Computed values

- amorphous-state ZrF₄, reaction Zr(NH3)* + NH3(g) → Zr(NH3)2* at a top Zr atom (originally bonded to 6 F), 1.39 nm² cell: ωB97M-V//r2SCAN+rVV10 (remark: not checked against measurements; one site of one small amorphous model) reaction energy of the ligand's uptake -1.38 eV
- clean Y₂O₃(111) surface of the bixbyite phase, reaction YCl3(CH3CN)* + CH3CN(g) → YCl3(CH3CN)2* at a top Y atom (originally bonded to 5 O), 1.94 nm² cell: RPBE//r2SCAN+rVV10 (remark: not checked against measurements; a state may be metastable) reaction energy of the ligand's uptake 0.28 eV